DFT results

With optB88-vdW, we obtain for TiCl4 in No. 13 (on the lattice of ZrCl4) a hole effective mass (harmonic mean over directions) of 2.756 m0.
With vdW-DF-cx, we obtain for WSeTe in No. 187 a hole effective mass (harmonic mean over directions) of 0.613 m0.
Calculations on Zn3InGaO6 in No. 160 (+3% uniaxial strain along [0001], other dimensions held) with LDA yield a hole effective mass (harmonic mean over directions) of 0.767 m0.
With RPBE, we obtain for B3 AlAs (-0.75% uniaxial strain along [111]) a hole effective mass (harmonic mean over directions) of 0.244 m0.
With r²SCAN, we obtain for half-Heusler TaFeSb in F-43m a hole effective mass (harmonic mean over directions) of 0.924 m0, a Voigt–Reuss–Hill shear modulus of 98.11 GPa, a Young's modulus E in the Hill approximation of 251.1 GPa, a c11 of 358.7 GPa and a c12 of 105.4 GPa.
With GLLB-SC, we obtain for scheelite-type ZrGeO4 (remark: doubtful) a hole effective mass (harmonic mean over directions) of 1.402 m0.
Calculations on LaSi2NbO8 in No. 119 (on the lattice of YSi2NbO8) with PBEsol yield a hole effective mass (harmonic mean over directions) of 1.093 m0.
With RPBE, we obtain for Cs2PbSnCl6 in P4/m a hole effective mass (harmonic mean over directions) of 0.250 m0.
With PBEsol, we obtain for MgZnO2 in No. 8 (+3% biaxial strain in the (001) plane) a hole effective mass (harmonic mean over directions) of 0.817 m0, an energy difference ΔE with respect to the unstrained lattice of 11.16 meV atom⁻¹ and an average in-plane stress (tensile positive) of 5.044 GPa.
With r²SCAN, we obtain for Pt3ZnO6 in No. 65 (remark: doubtful) a hole effective mass (harmonic mean over directions) of 0.831 m0.
Calculations on Ag2PbSnSe4 in I-4 with PBE+D3(BJ) yield a hole effective mass (harmonic mean over directions) of 0.707 m0.
Calculations on Ga6AlN7 in No. 12 with LDA (remark: doubtful) yield a hole effective mass (harmonic mean over directions) of 0.709 m0.
Calculations on KNbS3 in No. 160 with PBE yield a hole effective mass (harmonic mean over directions) of 0.680 m0, a c11 of 77.85 GPa, a c12 of 33.81 GPa, a c13 of 24.09 GPa and a c33 of 61.84 GPa.
Calculations on BiBr3 in No. 182 (-1.5% biaxial strain in the (0001) plane) with r²SCAN+D3(BJ) yield a hole effective mass (harmonic mean over directions) of 2.048 m0, an energy difference ΔE with respect to the unstrained lattice of 1.889 meV atom⁻¹ and an average in-plane stress (tensile positive) of -0.589 GPa.
With PBE, we obtain for Y2InGaO6 in No. 187 a hole effective mass (harmonic mean over directions) of 1.221 m0.
With PBEsol, we obtain for a 2D slab of Ga5SbSe9 (remark: doubtful) a hole effective mass (harmonic mean over directions) of 0.414 m0.
Calculations on TaNbO5 in I4mm (at 6 GPa) with PBE (remark: doubtful) yield a hole effective mass (harmonic mean over directions) of 1.515 m0.
With PBEsol, we obtain for SnGe2Si3N8 in Pm (remark: doubtful) a hole effective mass (harmonic mean over directions) of 1.580 m0.
With optB88-vdW, we obtain for Te3MoO12 in No. 148 (+0.5% biaxial strain in the (0001) plane) (remark: doubtful) a hole effective mass (harmonic mean over directions) of 2.091 m0.
With PBE, we obtain for TiZrO4 in No. 166 a hole effective mass (harmonic mean over directions) of 0.647 m0.
With PBEsol, we obtain for Y3CdAlS7 in No. 173 (+0.75% biaxial strain in the (0001) plane) (remark: doubtful) a hole effective mass (harmonic mean over directions) of 0.940 m0.
Calculations on Pb5S3Se2 in Imm2 with PBE (remark: doubtful) yield a hole effective mass (harmonic mean over directions) of 0.162 m0.
Calculations on NaCl-type AgCl (+0.8% biaxial strain in the (111) plane) with PBE+D3(BJ) (remark: doubtful) yield a hole effective mass (harmonic mean over directions) of 0.686 m0.
Calculations on a 2D slab of Sb2Se2Te (+0.75% uniaxial strain in its plane, at right angles to a shortest lattice vector) with r²SCAN+D4 (remark: doubtful) yield a hole effective mass (harmonic mean over directions) of 0.667 m0.
Calculations on YAlO3 in No. 160 with PBE+D3(BJ) yield a hole effective mass (harmonic mean over directions) of 2.082 m0.
With PBE, we obtain for K2NaAlF6 in Fm-3m (remark: doubtful) a hole effective mass (harmonic mean over directions) of 3.974 m0.
With PBEsol, we obtain for Sr2HfTiO6 in No. 83 a hole effective mass (harmonic mean over directions) of 1.211 m0.
Calculations on Zn2SSe in No. 156 (-4.5% biaxial strain in the (0001) plane, other dimensions held) with PBE yield a hole effective mass (harmonic mean over directions) of 0.333 m0, an energy difference ΔE with respect to the unstrained lattice of 46.81 meV atom⁻¹ and an average in-plane stress (tensile positive) of -8.149 GPa.
With GFN1-xTB (tight binding), we obtain for GeSi2N4 in Pm (-3% biaxial strain in the (100) plane, other dimensions held) a hole effective mass (harmonic mean over directions) of 1.953 m0, an energy difference ΔE with respect to the unstrained lattice of 28.75 meV atom⁻¹ and an average in-plane stress (tensile positive) of -13.78 GPa.
With PBEsol, we obtain for HfZr2TiO8 in Pm (+3.6% uniaxial strain along [100], other dimensions held) a hole effective mass (harmonic mean over directions) of 2.879 m0, an energy difference ΔE with respect to the unstrained lattice of 12.70 meV atom⁻¹ and a uniaxial stress (tension positive) of 5.957 GPa.
With PBE, we obtain for Cu3TeS3Cl in No. 160 (+0.5% biaxial strain in the (11-20) plane) (remark: doubtful) a hole effective mass (harmonic mean over directions) of 0.954 m0.
With PBEsol, we obtain for PbAl2HfO6 in I-42m a hole effective mass (harmonic mean over directions) of 0.740 m0.